Simulation summary

amorphous SiO$_2$ bearing 4.1 fluorine atoms per square nanometer, C atom (bonded to 2 H, N and C; one of 4 alike) of intact adsorbed Hf(NEtMe)4, adsorbed at an areal density of 0.69/nm² by PBEsol ΔSCF on r2SCAN+rVV10 geometries (remark: not checked against measurements; one small patch, and a learned potential made the glass; the surface is metastable, as it has a lower form) -> C 1s CLS relative to C bonded to 2 H, one N and one C in an isolated Hf(NEtMe)4 molecule 0.47 eV
hydroxylated monoclinic ZrO2(001), with 7.5 bridging OH per nm², surface O atom (bonded to 2 Zr, and to Ta of the adsorbate; level with the adsorbate-free surface's top heavy atom; one of 2 alike) beside the adsorbed product of the step O-H* + Ta(NMe2)5 → O-Ta(NMe2)4* + HNMe2, coverage 0.93 per nm² by PBEsol ΔSCF on r2SCAN+rVV10 geometries (remark: its lab check passed, but had no case like this; the product may have lower forms) -> O 1s core-level binding energy (CLBE, from the surface's pre-adsorption vacuum level, aligned to one measured peak) 534.86 eV, ΔE$_B$(O 1s) relative to the substrate line -0.27 eV
4H-SiC in P63mc, Mg on Si's site next to interstitial O, 4H polytype, charge +1, Cs symmetry by HSE06 at r2SCAN's lattice -> oxygen–carbon bond distance in the defect center 1.302 angstrom
gas-phase dissociative electron attachment e⁻ + PdCpH → PdH + Cp⁻ by B2GP-PLYP-D3(BJ)//ωB97X-D3(BJ) (remark: not checked against measurements) -> thermodynamic energy threshold E$_{thr}$ at 0 K 0.46 eV
trinickel silicide (Ni$_3$Si) in Pm-3m, vacancy-assisted tungsten migration, occupying the Ni lattice site, associated with a missing Ni atom by optB86b-vdW on r2SCAN geometries (remark: not checked against measurements) -> vacancy–solute binding energy, positive for attraction 0.20 eV
tantalum diboride (TaB$_2$) in P6/mmm, interstitial sodium by PBEsol on r2SCAN geometries (remark: not checked against measurements; it pushes an atom of B off its site) -> solution energy of Na relative to bulk Na 11.85 eV
second saddle point on the path by which HF and H$_3$O⁺ together cleave the In–N bond of the InN model compound In(NH$_2$)$_2$(NH$_3$)-NHIn(NH$_2$)$_2$(NH$_3$) in water, 3 further explicit waters, etchant at 1 mol/L, its parts already together, a path on which the metal first binds the new group; at this point: In-N breaks by ωB97M-V/SMD//B3LYP-D4 -> Wiberg bond order (WBO) of the indium–nitrogen bond to the leaving group 0.07, IAO-derived charge of the indium center 1.57 e, intrinsic atomic orbital (IAO) charge of the departing nitrogen -1.05 e
intermediate of the gas-phase ligand exchange Rh(EtCp)(chd) + AlCl3 → Rh(chd)Cl + Al(EtCp)Cl2, singlet, with both the old and the new bonds; chd: 1,3-cyclohexadiene by ωB97X-D3(BJ) -> distance between the Al and C atoms that become bonded in the reaction 2.00 angstrom, Al-C MBO (bond formed on reaction) 1.00